We ran optB88-vdW//r²SCAN+rVV10 on tetrakis(dimethylamido)hafnium adsorbed on a full inhibitor layer of tris(dimethylamino)(methyl)silane (bound by SiMe(NMe2)3 → SiC5H15N2* + C2H6N*; 1.3 per nm²) on bare W(110) (1.48 nm² cell) (remark: not checked against measurements; the inhibitors move aside, over an unknown barrier) and found that its energy of molecular adsorption, with negative values meaning bound is -1.08 eV. When bis(ethylcyclopentadienyl)ruthenium adsorbed on a full inhibitor layer of CF3C2H4SH (bound by CF3C2H4SH → C3H4SF3* + ½ H2; 5.7 per nm²) on bare Ru(0001) slab (1.57 nm² periodic slab model) is calculated with optB88-vdW//r²SCAN+rVV10 (remark: not checked against measurements), the energy of molecular adsorption, with negative values meaning bound is -0.75 eV.